Simulation summary

Compound  Symmetry  Method  Result
monoclinic UH2I2Cl2  C2/m, No. 12  r²SCAN+rVV10  spontaneous magnetization 0.11 T
rhombohedral ThH2I2  R-3m, No. 166  HSE  calculated electronic band gap 3.0 eV
orthorhombic Sn5Rh3La2  Ibam, No. 72  r²SCAN  B 101 GPa
monoclinic MgCuP2O7  P2_1/c, No. 14  r²SCAN  energy above the ground-state hull 0.0 meV per atom; atomisation energy per atom 5.24 eV per atom; ρ_calc 3.67 g cm⁻³